Calculated properties

monoclinic Mg2CdZnS4 (Pm), +2.25% (010) biaxial strain, out-of-plane dimension fixed | PET-OMAD-S (machine-learned potential) | energy relative to the unstrained cell 9.493 meV/atom | mean in-plane stress, positive in tension 2.901 GPa
CdZnSSe (P3m1), -2.25% biaxial strain in the (0001) plane, other dimensions held | Stillinger-Weber (force field) | energy relative to the unstrained cell 12.30 meV/atom | mean in-plane stress, positive in tension -3.841 GPa
triclinic SnGeSi2O8 (P1), (001) plane strained biaxially by +1% | rigid-ion Morse (force field) | energy relative to the unstrained cell 0.093 meV/atom | mean in-plane stress, positive in tension 0.116 GPa
trigonal elemental selenium, +0.8% [11-20] uniaxial strain | PBE+D3(BJ) | energy relative to the unstrained cell 0.104 meV/atom | uniaxial stress, positive in tension 0.181 GPa
monoclinic In3GaN4 (Pm), +1.5% shear, axes [001] and [010] | PBEsol | energy relative to the unstrained cell 0.623 meV/atom | shear stress 0.906 GPa
trigonal GeSc4Te7 (P-3m1), (0001) plane strained biaxially by -1.6% | vdW-DF-cx | energy relative to the unstrained cell 3.707 meV/atom | mean in-plane stress, positive in tension -1.460 GPa
orthorhombic Y2BiSbO7 (Imma), +1.8% shear, axes [001] and [010] | CHGNet 0.3.0 (machine-learned potential) | energy relative to the unstrained cell 1.122 meV/atom | shear stress 1.389 GPa
hexagonal Mn3Ir2Al3 (P-6m2), +2% [0001] uniaxial strain | SevenNet-0 (machine-learned potential) | energy relative to the unstrained cell 3.610 meV/atom | uniaxial stress, positive in tension 3.678 GPa
B1 potassium fluoride, +2% [001] uniaxial strain | PBEsol | energy relative to the unstrained cell 1.101 meV/atom | uniaxial stress, positive in tension 1.157 GPa
CaSrNF (R3m), +1% biaxial strain in the (0001) plane, other dimensions held | PBEsol | energy relative to the unstrained cell 1.490 meV/atom | mean in-plane stress, positive in tension 1.697 GPa
hexagonal Co2AgPd (P-6m2), +0.8% [1-100] uniaxial strain | MACE-MPA-0 (machine-learned potential) | energy relative to the unstrained cell 0.481 meV/atom | uniaxial stress, positive in tension 1.371 GPa
trigonal SiGe (P3m1), +1% [0001] uniaxial strain | GFN1-xTB (tight binding) | energy relative to the unstrained cell 0.881 meV/atom | uniaxial stress, positive in tension 1.219 GPa
3R-gallium(II) selenide, (0001) plane strained biaxially by -0.75% | PBE+D3(BJ) | energy relative to the unstrained cell 1.131 meV/atom | mean in-plane stress, positive in tension -0.857 GPa
orthorhombic SnGe (Imm2), +2% (010) biaxial strain, out-of-plane dimension fixed | PET-OMAD-S (machine-learned potential) | energy relative to the unstrained cell 7.643 meV/atom | mean in-plane stress, positive in tension 2.075 GPa
monoclinic SnSi5Ge6 (Cm), +1% [010] uniaxial strain | PBEsol | energy relative to the unstrained cell 0.876 meV/atom | uniaxial stress, positive in tension 1.275 GPa
tetragonal BaSrZr2O6 (P4/mmm), +0.8% [001] uniaxial strain | MACE-MPA-0+D3(BJ) (machine-learned potential) | energy relative to the unstrained cell 0.823 meV/atom | uniaxial stress, positive in tension 2.185 GPa
cubic Si3C5 (P-43m), (001) plane strained biaxially by -1.5% | PBE | energy relative to the unstrained cell 6.937 meV/atom | mean in-plane stress, positive in tension -8.075 GPa
rhombohedral Si2GeSn (R3m), +0.8% [1-100] uniaxial strain | PET-MAD-S 1.6 (machine-learned potential) | energy relative to the unstrained cell 0.406 meV/atom | uniaxial stress, positive in tension 0.700 GPa
orthorhombic B3N2P (Imm2), +1.6% [100] uniaxial strain | LDA | energy relative to the unstrained cell 3.296 meV/atom | uniaxial stress, positive in tension 8.827 GPa
BaPbSn2F8, sheet, +3% biaxial strain in its plane | PBE+D3(BJ) | energy relative to the unstrained cell 9.082 meV/atom | mean in-plane stress, positive in tension 1.628 N/m
anatase TiO2 (I41/amd), +3% biaxial strain in the (001) plane | PBE | energy relative to the unstrained cell 16.90 meV/atom | mean in-plane stress, positive in tension 7.944 GPa
wurtzite cadmium(II) telluride (P63mc), (0001) plane strained biaxially by +0.8% | SevenNet-l3i5+D3(BJ) (machine-learned potential) | energy relative to the unstrained cell 0.860 meV/atom | mean in-plane stress, positive in tension 0.491 GPa
monoclinic PdNiGeSi (Pm), +0.8% [100] uniaxial strain | MACE-MPA-0 (machine-learned potential) | energy relative to the unstrained cell 0.294 meV/atom | uniaxial stress, positive in tension 0.832 GPa
BiSb3Se3Te3, 2D sheet, +1% in-plane uniaxial strain perpendicular to the shortest lattice vector | PBE+D3(BJ) | energy relative to the unstrained cell 0.558 meV/atom | uniaxial stress, positive in tension 0.592 N/m